Calculated properties

## PtGa (P63/mmc)
r2SCAN meta-GGA results
400–700 nm absorption cross section per volume of a sphere in water in the small-particle limit: 15 μm²/μm³
700–1350 nm absorption cross section per volume of a sphere in water in the small-particle limit: 7.8 μm²/μm³

## NdMn2O5 (Pbam)
r2SCAN+U results
mean Nd Bader volume: 15.6 Å3
mean Mn Bader volume: 7.9 Å3
mean O Bader volume: 12.3 Å3

## SrMg4In15 (P4/mmm)
r2SCAN meta-GGA results
ρ × λ (worst axis): 16.1 ×10⁻¹⁶ Ω m²

## K2Fe(HPO4)(H2PO4)F2 (P21)
r2SCAN+U shifted to the HSE06 gap results
RI at 589 nm (14° from the c axis): 1.56
refractive index for 589 nm light polarised parallel to the b-axis: 1.60
refractive index for 589 nm light polarised at an angle of 17° to the a-axis: 1.62